DFT results

BaBeO2 (213) surface [#122] by r²SCAN (remark: perhaps lowered by a distortion) -> surface energy 0.3 J/m2
Gd2Th2UO10 [C2/m], (31-1) surface by r²SCAN -> surface energy 0.9 J/m2
AgAuTeS3 (110) surface [#11] by r²SCAN -> surface energy 0.3 J/m2
Li3MoO4 (100) surface [#121] by r2SCAN+U -> surface energy 0.8 J/m2
Mg14Cd6Zn14TeSe35 (010) surface [#8] by r²SCAN -> surface energy 0.3 J/m2
Mg3Hf4Co4Cu3Sb7 (0001) surface [#146], no spin by r²SCAN (remark: may be polar) -> surface energy 1.5 J/m2
Fe2Pd7 (31-2) surface [#12] by r²SCAN -> surface energy 1.6 J/m2
Ru2AlSi [P4/mmm], (102) surface by r²SCAN -> surface energy 2.3 J/m2
Y2Hf2N3 (001) surface [#12] by r²SCAN -> surface energy 1.8 J/m2
InO(OH) [Pmn21], (110) surface by r²SCAN -> surface energy 0.9 J/m2
ramsdellite TiO2 (100) surface by r²SCAN -> surface energy 0.6 J/m2; vs lab value: TiO2 (rutile, P42/mnm): mean surface energy = 2.2 J/m² (calorimetry)
chalcopyrite-type LiPN2 (110) surface by r2SCAN+rVV10 -> surface energy 2.3 J/m2